{"formula": "La3ZnGa2", "sg": "#123", "xc": "r2SCAN", "unscreened plasma frequency [eV]": 3.27, "√⟨v_F²⟩ [×10⁵ m/s]": 3.90, "ρλ [×10⁻¹⁶ Ω m²]": 21.8, "minimum plasma energy ħω_p [eV]": 3.23, "ωp,max [eV]": 3.36, "ρλ product along the best axis [×10⁻¹⁶ Ω m²]": 18.8}
{"formula": "α-Mn-type Sc5Re24", "xc": "r2SCAN", "unscreened plasma frequency [eV]": 1.66, "√⟨v_F²⟩ [×10⁵ m/s]": 1.86, "ρλ [×10⁻¹⁶ Ω m²]": 36.0}
{"formula": "CaPd4ZnSn2", "sg": "#166", "xc": "r2SCAN", "unscreened plasma frequency [eV]": 6.09, "√⟨v_F²⟩ [×10⁵ m/s]": 8.25, "ρλ [×10⁻¹⁶ Ω m²]": 11.3, "minimum plasma energy ħω_p [eV]": 5.18, "ωp,max [eV]": 6.49, "ρλ product along the best axis [×10⁻¹⁶ Ω m²]": 10.2}
{"formula": "Y2CuGe6", "sg": "#38", "xc": "r2SCAN", "unscreened plasma frequency [eV]": 3.94, "√⟨v_F²⟩ [×10⁵ m/s]": 7.25, "ρλ [×10⁻¹⁶ Ω m²]": 24.9, "minimum plasma energy ħω_p [eV]": 2.89, "ωp,max [eV]": 4.49, "ρλ product along the best axis [×10⁻¹⁶ Ω m²]": 20.7}
{"formula": "SrAu3Al2", "sg": "#63", "xc": "r2SCAN", "unscreened plasma frequency [eV]": 3.94, "√⟨v_F²⟩ [×10⁵ m/s]": 5.61, "ρλ [×10⁻¹⁶ Ω m²]": 19.5, "minimum plasma energy ħω_p [eV]": 3.51, "ωp,max [eV]": 4.39, "ρλ product along the best axis [×10⁻¹⁶ Ω m²]": 16.5}
{"formula": "Ni5IrZn4", "sg": "#123", "xc": "r2SCAN", "unscreened plasma frequency [eV]": 5.17, "√⟨v_F²⟩ [×10⁵ m/s]": 4.75, "ρλ [×10⁻¹⁶ Ω m²]": 10.2, "minimum plasma energy ħω_p [eV]": 5.08, "ωp,max [eV]": 5.21, "ρλ product along the best axis [×10⁻¹⁶ Ω m²]": 9.61}
{"formula": "Sc5PdIn4", "sg": "#123", "xc": "r2SCAN", "unscreened plasma frequency [eV]": 3.79, "√⟨v_F²⟩ [×10⁵ m/s]": 4.42, "ρλ [×10⁻¹⁶ Ω m²]": 16.8, "minimum plasma energy ħω_p [eV]": 3.40, "ωp,max [eV]": 3.97, "ρλ product along the best axis [×10⁻¹⁶ Ω m²]": 15.0}
{"formula": "Sc5Mg2Pd2In", "sg": "#127", "xc": "r2SCAN", "unscreened plasma frequency [eV]": 2.60, "√⟨v_F²⟩ [×10⁵ m/s]": 2.85, "ρλ [×10⁻¹⁶ Ω m²]": 23.4, "minimum plasma energy ħω_p [eV]": 1.92, "ωp,max [eV]": 3.59, "ρλ product along the best axis [×10⁻¹⁶ Ω m²]": 15.1}